Simulation summary

Compound; Case; Theory; Remark; Result
InGaZnO4 in the amorphous phase; "O atom (bonded to 2 In and 1 Ga; 2.98 Å from the defect) at an O vacancy holding one H (charge -1; as H on metal; the missing O was bonded to 2 In and 1 Ga; nearest metals Ga at 2.1 Å, Ga at 2.3 Å, In at 2.6 Å, In at 2.8 Å and In at 3.5 Å)"; HSE06 on r2SCAN geometries; "such values missed their lab check; a learned potential made the glass; it may ionize in a larger cell; metals trap two of the electrons, and in HSE06 such forms are almost never as stable as charge +1"; quadrupole coupling C_Q of ¹⁷O 5.38 MHz
the gas-phase dissociative ionization e⁻ + BFCl2 → BCl2⁺ + F + 2 e⁻; -; ωB97M-V//ωB97X-D3(BJ); not checked against measurements; thermochemical threshold energy at 0 K 14.37 eV